Simulation summary

compound & space group & functional & volume per atom [Å3/atom] \\
\hline
monoclinic As1 Rh1 Sb1 & P2_1/c, monoclinic & r²SCAN+rVV10 & 19.6 \\
cubic Al3 S3 Se1 & I-43m, cubic & DFT (r2SCAN) & 18.2 \\